First-principles data

PBEsol gives the band of the Si-O stretch of OH bonded to Si (mixed with the motion of the slab's own bonds; the higher in wavenumber of 2 such; 2 modes per cell) at the reacting site after the step O-H* + SiMe3(NMe2) → O-SiMe2(NMe2)* + CH4 on amorphous SiO2 with 4.1 OH/nm² (computational cell 1.5 nm² in area) (remark: one small patch, and a learned potential made the glass; the product may have lower forms) a mean length of the bonds involved in the stretch of 1.610 Å.
r²SCAN+rVV10 predicts that the reaction O-H* + SiMe3(NHSiMe3) → O-SiMe3* + SiMe3(NH2) (SiMe3(NHSiMe3) = hexamethyldisilazane) on amorphous HfO2 with 6.7 OH/nm² (1.19 nm² of surface per supercell) (remark: not checked against measurements; one patch of a glass that a learned potential made) has a reaction energy from the separated reactants to the adsorbed products of -1.60 eV, an energy of the separated products relative to the separated reactants of -0.65 eV and a desorption energy of the gaseous by-product of 0.96 eV.